crystal & symmetry & case & method & remark & result \\
\hline
a-Zr$_{2}$Al$_{2}$O$_{7}$ & - & reaction Zr-O + HBr → Zr-Br + H-O of one molecule with one Zr-O bond, one 2.03 Å bond, chosen for its low-lying saddle point, between the attacked Zr (bonded to 7 O) and the leaving O (bonded to 1 Al and 2 Zr, at 104° and 129° to the bond) & PBE0-D3(BJ) on r2SCAN+rVV10 geometries & the same calculation in r2SCAN+rVV10 missed its lab check on reaction energies; a learned potential made the glass; other bonds change too; the search is unsure in glasses with a metal; the molecule falls apart with no barrier; the attacked bond doesn't fully break & ΔE$_{r}$ with respect to the isolated gas molecule and the empty glass host (exothermic if < 0) 0.03 eV \\
product complex of the gas-phase protolysis Ru(dmpd)2 + CH3OH → Ru(CH3O)(dmpd) + Hdmpd & - & singlet; Hdmpd: 2,4-dimethyl-1,3-pentadiene, dmpd: 2,4-dimethylpentadienyl & ωB97X-D3(BJ) & - & Ru–C distance (bond broken in the reaction) 2.18 Å; Ru-C MBO (bond broken on reaction) 2.17; H–O distance (bond broken in the reaction) 2.04 Å; H-O MBO (bond broken on reaction) 0.03; separation of the ruthenium and oxygen atoms between which the reaction forms a bond 2.07 Å; Mayer bond order (MBO) of the Ru–O bond created during the reaction 0.64 \\
amorphous oxide with a metal composition of In:Ga:Zn = 2:1:1 & - & In atom (bonded to 5 O; to 6 O without the defect; 3.56 Å from the defect) at an O vacancy holding two H (charge 0; as two H on metals; the missing O was bonded to 1 In, 2 Ga and 1 Zn; nearest metals Ga at 1.7 Å, Zn at 1.8 Å, In at 2.2 Å, Ga at 3.1 Å and In at 3.7 Å) & r²SCAN & such values missed their lab check, which had only other elements; a learned potential made the glass; the sign means little, as η is near 1 & nuclear quadrupole interaction constant C_Q(¹¹⁵In) 174 MHz; η (EFG) 0.99 \\
monoclinic HfO$_{2}$ & - & ($\mathrm{Ta_{Hf}}$ + $\mathrm{N_{O}}$) complex, charge +1, spin 1/2, on the O site with 3 Hf at a mean 2.08 Å, about C1 symmetry, nucleus: Hf with 6 O at 2.05 to 2.24 Å and 1 N at 2.16 Å, 2.16 Å from the atom with the most spin & r2SCAN on HSE06 geometries & this charge is never the stable one & integrated spin magnetization in the atom's Voronoi volume 0.000 electrons \\
SiMe2Cl2 adsorbed on bare monoclinic ZrO2(-111) & - & molecular adsorbate, areal density 0.75 nm⁻² & HSE06-D3//r2SCAN+rVV10 & not checked against measurements; at best metastable, as a reacted form is lower in r2SCAN+rVV10 & adsorption energy (negative if bound) -1.03 eV \\
Br-terminated Si(100)-(2×1) (one Br per dimer atom) & - & Al atom (in C2H6Al; bonded to 2 C, and to Br of the surface) of reacted AlMe3 (split into C2H6AlBr (with Br from the slab, with no bond to the surface) and CH3 (on Si)), areal coverage of 0.85 per square nanometer & PBEsol ΔSCF on r2SCAN+rVV10 geometries & not checked against measurements; other products may be lower & aluminum 2p3/2 core-electron binding energy shift (ΔCEBE) from Al bonded to 3 C in an isolated Al(CH₃)₃ molecule -0.29 eV \\
indium zinc oxide (amorphous, 1 In per 2 Zn) & - & In atom (bonded to 6 O; 3.89 Å from the defect) at an O vacancy (charge 0; the missing O was bonded to 2 In and 2 Zn; nearest metals In at 1.7 Å, Zn at 2.1 Å, Zn at 2.4 Å, In at 2.6 Å and Zn at 3.2 Å) & LAK on r2SCAN geometries & such values missed their lab check, which had only other elements; a learned potential made the glass; it may ionize in a larger cell & nuclear quadrupole interaction constant C_Q(¹¹⁵In) 147 MHz \\
wurtzite AlN & P6$_{3}$mc & $\mathrm{Ce_{Al}}$ center, zero charge, 1 unpaired e⁻, directional avg. & HSE06 (partly with r2SCAN force constants) + T-matrix and Boltzmann transport & the same calculation in r2SCAN missed its lab check; leaves out scattering by the defect's spin or reorientation & 300 K lattice thermal conductivity at a defect density of 1E17 cm-3 336 W/(m·K); phonon thermal conductivity at 300 K and a defect density of 1 × 10¹⁸ cm⁻³ 314 W/(m·K); κ$_{ph}$ (T = 300 K, n$_{def}$ = 1 × 10¹⁹ cm⁻³) 241 W/(m·K); lattice contribution to the thermal conductivity at 300 K with 1 × 10²⁰ defects per cm³ 108 W/(m·K); lattice thermal conductivity κ$_{L}$ (300 K, 1e21 defects/cm³) 28.5 W/(m·K) \\